Calculated properties

Within MS2, Ag3SBr (Fmm2) (remark: doubtful: it includes the strain energy of another functional's geometry) is found to have a relative total energy (R3 phase taken as zero) of 10.80 meV per atom.
Within r2SCAN, SiGe (P63/mmc) (remark: doubtful: it includes the strain energy of another functional's geometry) is found to have a relative total energy (R3 phase taken as zero) of 445.7 meV per atom.